Computed values

ZrO2 (polar orthorhombic Pca2₁) doped with Sr on 3.12% of the cation sublattice and charge-balanced by vacancies on 1.56% of O sites, (001) film at +2% biaxial strain, one quasi-random Zr31SrO63 cell
functional: r²SCAN+rVV10
remark: not checked against measurements
average low-frequency dielectric constant at constant strain: 27.8
out-of-plane static relative permittivity of the film, strain-clamped: 29.8
ε∞ (mean): 4.98
static dielectric constant along the long a axis at fixed strain: 22.8
εb at fixed strain (static): 30.8
static dielectric constant along the polar c axis at fixed strain: 29.8

gallium zinc oxide (amorphous, 1 Ga per 2 Zn), O atom (bonded to 2 Ga and 2 Zn; 3.13 Å from the defect) at interstitial H (charge -1; as H on metal; nearest metals Ga at 1.5 Å, Zn at 2.2 Å, Zn at 2.3 Å, Zn at 2.9 Å and Zn at 3.4 Å)
functional: HSE06 on r²SCAN geometries
remark: such values missed their lab check; a learned potential made the glass; usually not the lowest form at this charge
¹⁷O quadrupolar coupling constant C_Q: 2.81 MHz